DFT results

Compound	System	Theory	Remark	Result
a-HfO2 (6.7 OH/nm²)	reaction O-[C6H12BO2]* + Hf(NMe2)4 → O-Hf(NMe2)3* + [C6H12BO2]NMe2 (Hf(NMe2)4 = tetrakis(dimethylamido)hafnium) at a full inhibitor layer of pinacolborane (bound by HBpin + H* → BC6H12O2* + H2; 3.3 per nm²), 1.19 nm² cell	ωB97M-V//r²SCAN+rVV10	not checked against measurements; from a constrained structure, not a true saddle; one patch of a glass that a learned potential made	transition-state energy (relative to the separated reactants) 5.41 eV; activation barrier (from the adsorbed state) 6.17 eV
low-cristobalite SiO2(101) carrying 4.9 surface-bound Cl per nm²	reaction Cl* + RuO4 → RuO4Cl* (bound by one of its O in the place of that Cl), 1.63 nm² cell	HSE06-D3(BJ)//r²SCAN+rVV10	r2SCAN+rVV10 missed its lab check on barriers	activation barrier (from the adsorbed state) 1.48 eV; transition-state energy (relative to the separated reactants) 1.05 eV
clean (110) surface of tungsten	reaction HfCl4 → HfCl3* + Cl* at a full inhibitor layer of (dimethylamino)dimethyl(3,3,3-trifluoropropyl)silane (bound by SiMe2(C2H4CF3)(NMe2) → SiC6H13NF3* + CH3*; 1.3 per nm²), less one molecule per cell,, 1.48 nm² cell	optB88-vdW//r²SCAN+rVV10	not checked against measurements	transition-state energy (relative to the separated reactants) -2.40 eV; activation barrier (from the adsorbed state) 0.23 eV; shift of the transition-state energy by the inhibitor (inhibited less uninhibited surface, each at its best site) 0.05 eV; reaction energy (from the separated reactants to the adsorbed products) -2.67 eV
clean (111) surface of copper	reaction Ru(tmm)(CO)3 → C7H5O3Ru* + H* (by C-H scission; Ru(tmm)(CO)3 = tricarbonyl(trimethylenemethane)ruthenium), 0.88 nm² cell	optB88-vdW//r²SCAN+rVV10	r2SCAN+rVV10 missed its lab check on barriers	transition-state energy (relative to the separated reactants) 0.65 eV; largest barrier from a minimum on the path itself 1.18 eV
clean (100)-oriented TiN surface	reaction MoO2Cl2 → MoO2Cl* + Cl* at a full inhibitor layer of benzaldehyde (bound by benzaldehyde → benzaldehyde*; 2.2 per nm²), 1.78 nm² cell	optB88-vdW//r²SCAN+rVV10	not checked against measurements; from a constrained structure, not a true saddle; the inhibitors move aside, over an unknown barrier	transition-state energy (relative to the separated reactants) -2.68 eV; shift of the transition-state energy by the inhibitor (inhibited less uninhibited surface, each at its best site) 0.80 eV
clean (0001) surface of ruthenium	reaction C2H5S* → C2H4 + SH* at a full inhibitor layer of diethyl sulfide (bound by Et2S → C2H5S* + C2H5*; 2.5 per nm²), 1.57 nm² cell	rev-vdW-DF2//r²SCAN+rVV10	r2SCAN+rVV10 missed its lab check on layers' densities and losses; the reference surface relaxed to a lower form	activation barrier 1.41 eV; reaction energy (to the adsorbed products) 1.21 eV; reaction energy (to the separated products) 1.45 eV; desorption energy of the gaseous product 0.24 eV